Calculated properties

Q: What does LDA give for InAl4P3As2 (Imm2) (remark: doubtful)?
A: The mean electron effective mass is 0.33 electron masses.

Task: estimate the PBEsol result for cubic Mg$_{2}$La (No. 227).
Answer: density 3.811 g/cm³, mean distance to the nearest neighbour 3.245 Å, lattice constant a 8.679 Å and mean distance from the La site to its 16 nearest neighbours 3.638 Å
Measurements on Mg2La (Fd-3m) find a density of 3.677 g/cm³ and a = 8.77 Å (Cu2Mg type (C15)).

Task: estimate the PBEsol result for monoclinic Al$_{4}$AsSbBi$_{2}$ (No. 10) (pressure: 2 GPa) (remark: without LO-TO splitting).
Answer: highest zone-center phonon frequency 280 cm⁻¹

Task: estimate the MS0 result for orthorhombic InGaPSb (No. 25) ((100) plane strained biaxially by +3%).
Answer: volume 28.3 Å³ per atom